Simulation summary

Within r²SCAN molecular dynamics, the recoil ejection of GaF from the surface of OH-bearing amorphous InGaZnO4 in reconstructed form, with HF added at 0.9 per nm² (outward normal recoil of the entire GaF group, E = 13.96 eV (4 Ga-O bonds to the substrate, Ga depth 1.70 Å from the topmost atom), 1.16 nm² lateral cell, 0 K, 1 trajectory, ejected fragment = kicked atoms + ligands carried along − any that split off) (remark: a learned potential made the glass) is found to have a rise of the leaving fragment at t = 10.3 fs of 0.56 Å, a rise of the leaving fragment at t = 19.3 fs of 1.01 Å, a rise of the leaving fragment at t = 31.3 fs of 1.56 Å, a rise of the leaving fragment at t = 43.3 fs of 2.03 Å, a rise of the leaving fragment at t = 58.3 fs of 2.52 Å and a rise of the leaving fragment at t = 76.3 fs of 3.04 Å.
The recoil ejection of Hf from the surface of bare monoclinic HfO2(-111) (kick 50° from the outward normal at a random open azimuth to the Hf atom, which has 6 Hf-O bonds to the surface and lies 0.91 Å below the highest atom, 1.31 nm² cell at 0 K, one trajectory after a recoil of 37.87 eV, the departing fragment being the kicked atoms with any ligands that hung on them, less any that have broken away) was studied in r²SCAN molecular dynamics, where its rise of the leaving fragment at t = 113.16 fs equals 3.53 Å, its rise of the leaving fragment at t = 141.49 fs equals 4.00 Å, its rise of the leaving fragment at t = 176.2 fs equals 4.53 Å and its rise of the leaving fragment at t = 205.92 fs equals 5.02 Å.
Within r²SCAN molecular dynamics, the recoil ejection of SiF2 from the surface of (0001) surface of α-quartz SiO2, originally bare and siloxane-terminated, then dosed with 4.9 HF per nm² (outward normal recoil of the entire SiF2 group, E = 17.77 eV (2 Si-O bonds to the substrate, Si depth 1.34 Å from the topmost atom), 1.44 nm² lateral cell, 0 K, 1 trajectory, ejected fragment = kicked atoms + ligands carried along − any that split off) (remark: may be off, as the trajectory didn't conserve energy well) is found to have a rise of the leaving fragment at t = 214.95 fs of 3.51 Å, a rise of the leaving fragment at t = 267.45 fs of 4.00 Å and a rise of the leaving fragment at t = 325.45 fs of 4.51 Å.
The recoil ejection of SiI from the surface of Si(111) with singly terminated top-layer atoms (7.8 per nm² carrying I instead of H, any others keeping H) (kick along the outward normal to the group SiI as a whole, which has 3 Si-Si bonds to the surface and whose Si lies 2.45 Å below the highest atom, 1.15 nm² cell at 0 K, one trajectory after a recoil of 29.07 eV, the departing fragment being the kicked atoms with any ligands that hung on them, less any that have broken away) was studied in r²SCAN molecular dynamics, where its rise of the leaving fragment at t = 8.79 fs equals 0.53 Å, its rise of the leaving fragment at t = 17.8 fs equals 1.05 Å, its rise of the leaving fragment at t = 26.89 fs equals 1.56 Å, its rise of the leaving fragment at t = 36.05 fs equals 2.06 Å, its rise of the leaving fragment at t = 45.33 fs equals 2.56 Å and its rise of the leaving fragment at t = 54.75 fs equals 3.05 Å.